Cu₃AgO₂ (R3̄m) by PBEsol (remark: doubtful) -> cell parameter along the c axis 9.205 Å
ZnSr₃O₄ (Pm3̄m) by PBEsol -> mass density 5.272 g/cm3, average nearest-neighbour interatomic distance 2.490 Å, unit cell dimension a 4.981 Å, average distance from the Sr site to its 6 nearest neighbors 2.490 Å
KScZr2O6 (Amm2) by HSE06+D3(BJ) -> computed lowest direct bandgap 5.572 eV
ScTe (scandium monotelluride) (Fm3̄m), lattice parameters set to ScSe values by r²SCAN+SOC -> D(E) averaged from about 0.2 eV below to about 0.2 eV above EF 0.519 states/eV per atom, average Fermi velocity 7.305 10⁵ m/s